Computed values

H_i near the a-Y₂O₃/a-SiO₂ interface, within amorphous Y₂O₃, 3.8 Å off interface 1, attached to 1 O in charge state q = +2, to 3 Y in charge state q = -1; HISS (remark: one site in one model; its depth differs with its charge; the same calculation in HSE06 missed its lab check); thermodynamic charge-state transition energy (+1/-1) measured from the valence band top of amorphous Y₂O₃: 3.70 eV